Simulation summary

| Crystal | Case | Functional | Remark | E_B(C 1s) (adsorbate-free surface E_vac = 0, calibrated to one experimental line) [eV] |
|---|---|---|---|---|
| amorphous HfO2 with 6.7 F per nm² | C atom (bonded to 2 H, C and Zn, and to Hf of the surface) of intact adsorbed ZnEt2, coverage 0.84 per nm² | PBEsol ΔSCF on r2SCAN+rVV10 geometries | its lab check passed, but had no case like this; one small patch, and a learned potential made the glass; the surface is metastable, as it has a lower form; a bond of the surface opens | 289.63 |
| TMS-functionalized α-cristobalite SiO2(101) with 2.4 O-TMS and 2.4 OH per nm² | C atom (in a molecule with no bond to the surface; bonded to 3 H and O; one of 3 alike) of intact adsorbed Si(nPr)(OMe)3, areal coverage of 0.61 per square nanometer | r2SCAN ΔSCF on r2SCAN+rVV10 geometries | its lab check passed, but had no case like this; one of several forms of this termination | 291.23 |